Calculated properties

gas-phase reaction Cd(NMe2) → Cd + NMe2 / CCSD(T)//PBE0-D3(BJ) (remark: not checked against measurements; a large T1 diagnostic) / bond dissociation enthalpy at 298 K 6.5 kJ/mol